Compound	Space group	Case	Method	Result
ordered Bi$_{2}$S$_{1.5}$Te$_{1.5}$	Cm	+2.4% biaxial strain in the (100) plane	LDA	hole mass (harmonic mean over directions) 0.495 m_e
Li2TaNbO6	C2	-0.5% biaxial strain in the (100) plane	PBEsol	lattice constant a 5.048 Å; lattice constant b 9.547 Å; lattice constant c 5.020 Å; density 5.401 g/cm³; mean distance to the nearest neighbour 1.980 Å; shortest distance from Ta to its first shell of neighbours 1.959 Å
YAu$_{2}$Tl	Fm$\bar{3}$m	-	MACE-MPA-0 (machine-learned potential)	lowest optical phonon at the zone centre (negative if imaginary) 57.90 cm⁻¹
LuTa3O9	P21/m	-2.25% biaxial strain in the (100) plane	r²SCAN	computed band gap 4.06 eV
Rb$_{2}$PdTe$_{2}$	Immm	+1.5% biaxial strain in the (001) plane	PET-OMat-S (machine-learned potential)	volume 37.2 Å³ per atom
ordered W$_{0.125}$Mo$_{0.875}$N	P3m1	-4.5% biaxial strain in the (0001) plane	PBE	strain normal to the (0001) plane 3.192 %
Co$_{3}$Ni$_{2}$Si$_{10}$	Immm	-2% biaxial strain in the (001) plane	MACE-MPA-0 (machine-learned potential)	volume 12.8 Å³ per atom
AgAlSSe	Cc	-	PBEsol+D3(BJ)	hole mass (harmonic mean over directions) 0.498 m_e
InBNP	P$\bar{6}$m2	-	r²SCAN+D3(BJ)	mean electron mass 0.27 electron masses
GdLaPd$_{4}$	F$\bar{4}$3m	+2% biaxial strain in the (001) plane	PBEsol	volume 19.1 Å³ per atom
Al$_{2}$Ge$_{4}$O$_{11}$	P$\bar{1}$	-	rev-vdW-DF2	hole mass (harmonic mean over directions) 3.216 m_e
C	Ia-3	-	GFN1-xTB (tight binding)	lowest optical phonon at the zone centre (negative if imaginary) 791.2 cm⁻¹